Simulation summary

DFT-PBEsol run on magnesium copper aluminum selenide Mg2CuAlSe4 (space group I-4), at 6 GPa finished: m_e* = 0.17 m_e
GLLB-SC run on PbGe2Br6 (space group C2/m) (remark: doubtful: the cells may differ in a second way, such as a distortion that only some of them made, so their differences needn't come from the stated change) finished: m_e* = 1.09 m_e